Q: What does mTASK give for a two-dimensional (2D) nanosheet of Hf₃SSe₂Te₃?
A: The electron affinity χ is 4.22 eV.